Formula & Space group & Method & Frequency of the most intense IR-active phonon [cm^-1] & Maximum IR mode intensity [km/mol] & Summed IR intensity ΣI_IR [km/mol] & Highest LO frequency of the IR-active modes [cm^-1] \\
\hline
lead gallium oxide PbGa2O4 & Ama2 & r²SCAN & 437 & 651 & 4508 & 794 \\
strontium palladium oxide Sr2Pd3O8 & R-3m & r²SCAN & 480 & 5575 & 8370 & 658 \\
BaFe(AsO4)2 & C2/m & r²SCAN+U and HSE06 & 754 & 2707 & 9661 & 902 \\
magnesium chromium nitride MgCrN2 & P6_3/mmc & r²SCAN and HSE06 & 433 & 454 & 1417 & 791 \\
Ba3GaO4F & I4/mcm & r²SCAN & 568 & 945 & 5097 & 645 \\
CsCuO & Cmcm & r²SCAN+rVV10 and r²SCAN & 571 & 286 & 588 & 657 \\
Al2CaSiN4 & Pmn2_1 & r²SCAN & 660 & 1106 & 8820 & 971 \\
cesium gold sulfide CsAu3S2 & P-3m1 & r²SCAN+rVV10 and r²SCAN & 307 & 167 & 263 & 338 \\
MgZn2SeO6 & C2/c & r²SCAN & 464 & 1115 & 6116 & 767 \\
Zn2TeSe & P-4m2 & r²SCAN+rVV10 and r²SCAN & 196 & 230 & 635 & 229 \\
beryllium telluride BeTe & F-43m & r²SCAN & 456 & 724 & 724 & 497 \\
SnSeS & C2/m & r²SCAN+rVV10 and r²SCAN & 193 & 378 & 993 & 324 \\